Computed values

At the DFT (r2SCAN) level, 9R Na shows an interband contribution to ε2 at 0.5 eV of 0.08, an interband contribution to ε2 at 0.75 eV of 0.19, an interband contribution to ε2 at 1 eV of 0.22, an interband contribution to ε2 at 1.25 eV of 0.18, an interband contribution to ε2 at 1.5 eV of 0.13 and an interband contribution to ε2 at 2 eV of 0.10.

According to DFT (r2SCAN), MgCu6Al6 (Immm) has a reflectance trough wavelength of 610 nm and a dip reflectance of 62 %.